Simulation summary

(0001) hexagonal La₂O₃ surface, 6.0 Å film by GGA-PBE → valence band maximum below the vacuum level 5.54 eV